Computed values

Q: What does r2SCAN-D4//ωB97X-D3(BJ) give for the gas-phase dissociative ionization e⁻ + Y(OH)(OEt)2 → Y(OEt)2 + OH⁺ + 2 e⁻ (remark: not checked against measurements)?
A: The 0 K thermochemical threshold energy is 18.08 eV.